When a rhombohedral NiCu2Sn4(0001) slab in R-3m, No. 166 (8.8 Å film) is calculated with PET-OMat-S (machine-learned potential), the surface energy γ is 0.64 J m-2.
We ran HISS on a tetragonal AuAg2In(100) slab in I-4m2, No. 119 (6.3 Å film) (remark: doubtful: it includes the strain energy of another functional's geometry) and found that its surface energy γ is 0.89 J m-2.
We ran HSE on the (11-20) surface of NbW4Mo in P3m1 (9.0 Å film) (remark: doubtful: it includes the strain energy of another functional's geometry) and found that its surface energy γ is 3.49 J m-2.
When a baddeleyite-type hafnium oxide(100) slab (15.1 Å film) is calculated with DFT-LDA (remark: doubtful: it includes the strain energy of another functional's geometry), the surface energy γ is 2.03 J m-2.
We ran r²SCAN+SOC on the (11-20) surface of CdGaSbSe in R3m (19.4 Å film) (remark: doubtful: it includes the strain energy of another functional's geometry) and found that its surface energy γ is 0.43 J m-2.
We ran MS1 on an orthorhombic PdAu(100) slab in Pmma, No. 51 (11.7 Å film) (remark: doubtful: it includes the strain energy of another functional's geometry) and found that its surface energy γ is 1.14 J m-2.
We ran DFT-LDA on an orthorhombic Rh5Al(100) slab in Cmmm, No. 65 (11.3 Å film) (remark: doubtful: it includes the strain energy of another functional's geometry) and found that its surface energy γ is 2.80 J m-2.
When an orthorhombic ScZr4In(010) slab in Cmmm, No. 65 (21.2 Å film) is calculated with WC (remark: doubtful: it includes the strain energy of another functional's geometry), the surface energy γ is 1.99 J m-2.
We ran SCAN+rVV10 on a tetragonal ZrRhPdAl(100) slab in I-4m2, No. 119 (6.2 Å film) (remark: doubtful: it includes the strain energy of another functional's geometry) and found that its surface energy γ is 2.09 J m-2.
We ran r²SCAN on the (11-20) surface of CsAcS2 in R3m (4.4 Å film) and found that its surface energy γ is 0.50 J m-2.
When a trigonal TaCrN(10-10) slab in P31m, No. 157 (8.7 Å film) is calculated with GGA-PBEsol, the surface energy γ is 2.78 J m-2.
We ran AM05 on a tetragonal LaRhPdSi2(100) slab in I-4m2, No. 119 (6.2 Å film) (remark: doubtful: it includes the strain energy of another functional's geometry) and found that its surface energy γ is 1.61 J m-2.
When an orthorhombic K2VCl3F(010) slab in Immm, No. 71 (9.8 Å film) is calculated with HSE (remark: not the ground state), the surface energy γ is 0.25 J m-2.
We ran r²SCAN+D3(BJ) on a tetragonal CaRh2GeP(100) slab in I4mm, No. 107 (6.0 Å film) and found that its surface energy γ is 1.70 J m-2.
We ran r²SCAN+SOC on an orthorhombic Ca2PdCuAl4(010) slab in Amm2, No. 38 (10.4 Å film) (remark: doubtful: it includes the strain energy of another functional's geometry) and found that its surface energy γ is 1.32 J m-2.
We ran WC on a trigonal BaYPt2P2(11-20) slab in P-3m1, No. 164 (8.2 Å film) (remark: doubtful: it includes the strain energy of another functional's geometry) and found that its surface energy γ is 1.32 J m-2.